First-principles data

According to HSE06 ΔSCF on r2SCAN+rVV10 geometries, a surface In atom (bonded to 5 O; 1.3 Å below the adsorbate-free surface's top heavy atom) beside the adsorbed product of the step O-H* + ZrCp(NMe2)3 → O-Zr(C5H5)(NMe2)2* + HNMe2 on hydroxylated bixbyite In2O3(111), with 3.4 bridging OH per nm² (coverage 0.56 per nm²) (remark: its lab check passed, but had no case like this; its calibration, in a metal, may not carry over; the product may have lower forms) has an In 3d5/2 binding energy (referenced to the vacuum level of the adsorbate-free surface, calibrated to one measured line) of 448.46 eV.